Q: What does DFT-r2SCAN give for intermetallic Sc$_4$Co$_2$In$_5$ [P2/m]?
A: The plasma frequency ω$_p$ is 3.65 eV, the Fermi velocity v$_F$ (rms) is 5.09 ×10⁵ m/s, the product of resistivity and mean free path is 20.9 ×10⁻¹⁶ Ω m², the ω$_p$,min is 2.64 eV, the largest principal plasma frequency is 4.93 eV and the ρλ along the most favorable axis is 12.4 ×10⁻¹⁶ Ω m².